## Ni2BiS in P-6m2
r²SCAN results
D_calc: 9.11 g/cc
signed distance to the hull of all other phases (positive above): 236 meV per atom
E_coh: 3.68 eV/atom
DOS at E_F: 0.64 per eV per atom

## NaSr5Ge5N2 in Pmmn, No. 59
r²SCAN results
magnetic moment per atom: 0.0 μB per atom

## Sc26HfN27F in F-43m, No. 216, no spin
r²SCAN results
D_calc: 4.62 g/cc
E_coh: 6.53 eV/atom

## orthorhombic bismuth metasilicate in Cmc21, No. 36, Sr substituting for Bi
r2SCAN, against HSE06's band edges results
donor ionisation energy (E_C − E_D): 3.30 eV
acceptor ionization energy ΔE_A from the valence band edge: 0.72 eV
trap depth of the deepest defect level, relative to the nearest band edge: 0.72 eV